Simulation summary

compound, symmetry, theory, result
ScMg2Zn3, P4/mmm, r²SCAN, wavelength of the reflectance dip 450 nm; reflectivity at the dip 60 %
KLaMo2O8, P-3m1, r²SCAN, density of states effective mass for electrons 4.2 m0; CB effective density of states at 300 K 2.2e+20 cm⁻³; ΔE to next CB 0.00 eV; hole effective mass 4.8 m0; hole DOS mass m_dh 12 m0; N_V (300 K) 1.1e+21 cm⁻³
SrAg₄Sn, F4̄3m, r²SCAN, V_zz(Sr) 0.00 ×10²¹ V/m²; V_zz(Ag) -9.96 ×10²¹ V/m²; EFG asymmetry parameter η at the Ag site 0.00; V_zz(Sn) 0.00 ×10²¹ V/m²
C₆H₆AgClN₄O₄, P1̄, r2SCAN+rVV10, K_0 24 GPa
Ca₃PtN, Pnma, r²SCAN, optical absorption per unit volume of a small spherical particle in water between 400 and 700 nm 14 μm²/μm³; optical absorption per unit volume of a small spherical particle in water between 700 and 1350 nm 14 μm²/μm³
MoCrB₂, I4₁md, r²SCAN, volume per atom 9.4 A^3/atom
Ca₅Al₂Bi₆, Pbam, r2SCAN+rVV10, density of states at the Fermi level with spin-orbit coupling 0.16 per eV per atom
Pd3Pt2Zn, Cmmm, r²SCAN, ε_2 at 0.5 eV excluding the intraband (Drude) term 120; ε_2 at 0.75 eV excluding the intraband (Drude) term 83; ε_2 at 1 eV excluding the intraband (Drude) term 53; ε_2 at 1.25 eV excluding the intraband (Drude) term 40; ε_2 at 1.5 eV excluding the intraband (Drude) term 31; ε_2 at 2 eV excluding the intraband (Drude) term 18
Mg₂BrCl₃, R3̄m, r2SCAN+rVV10 shifted to the HSE06 gap, "E_onset (direct absorption, α = 1/μm) 6.61 eV; computed absorption edge offset above E_g 0.10 eV; E_onset (direct absorption, α = 10/μm) 7.42 eV; direct absorption coefficient at 589 nm 0.00 per μm; η_max of an ideal 0.5 μm thick solar cell (direct transitions only) 0.0 %"
Ca3Mn3N5, P-1, r²SCAN, density of states effective mass for electrons 4.4 m0; CB effective density of states at 300 K 2.3e+20 cm⁻³; CB1–CB2 separation within the CBM spin channel 0.06 eV; hole effective mass 4.4 m0; hole DOS mass m_dh 4.5 m0; N_V (300 K) 2.4e+20 cm⁻³
PtCuGa, P3m1, r²SCAN, density of states at the Fermi level with spin-orbit coupling 0.26 per eV per atom
WICl₃, C2/m, r2SCAN+U+rVV10, largest magnetic moment from the spin density integrated over an atomic sphere 1.23 μB
Sr₂CoN₂, C2/m, r²SCAN, formation energy -0.64 eV per atom
TlLaSe₂, P6₃/mmc, r2SCAN+rVV10, m_e* 1.20 m0
SrScAu₂, P4/mmm, r²SCAN, magnitude of e²qQ/h at the Sc site 7.91 MHz; highest-frequency Sc NQR line 1.69 MHz
A-site-ordered perovskite HoCu₃Fe₄O₁₂, Im3̄, r2SCAN+U, V_zz(Ho) 0.00 ×10²¹ V/m²; V_zz(Cu) -12.8 ×10²¹ V/m²; EFG asymmetry parameter η at the Cu site 0.33; magnitude of e²qQ/h at the Cu site 68.2 MHz; highest-frequency Cu NQR line 34.7 MHz; V_zz(Fe) -1.08 ×10²¹ V/m²